Computed values

[HSE06@PBE] Bi2In2Se3TeS2, sheet: calculated bandgap = 1.91 eV
[HSEsol] rock-salt YN: calculated bandgap = 1.06 eV [experiment: band gap = 1.5 eV]
[GW (G0W0@PBE)] zinc-blende AlP: calculated bandgap = 2.36 eV [experiment: band gap = 2.43 eV]
[PBEsol] ZnHgTe2 (space group P4/mmm): calculated bandgap = 0.00 eV